| Crystal | Space group | Case | Theory | Atomic magnetic moment of rhodium [μB] | Relaxation volume [Å^3] | Closest Rh-B contact [Å] |
|---|---|---|---|---|---|---|
| tantalum diboride | P6/mmm | additional atom of rhodium, having replaced one B by kick-out, that B pushed off its site | DFT-r2SCAN | 0 | 24.2 | 1.99 |